Calculated properties

SiF4 adsorbed on Si-terminated HfSi(210) (axes b < c < a) by rev-vdW-DF2 => d_min(F–Hf), adsorbate F to surface Hf 2.51 angstrom, max. F-Si bond length (adsorbate) 1.60 angstrom